[r2SCAN with HSE06 band edges] wurtzite AlN [P63mc], Zn on Al's site (remark: further charges may be stable): number of unpaired electrons (q = 0) = 1, number of unpaired electrons (q = -1) = 0.00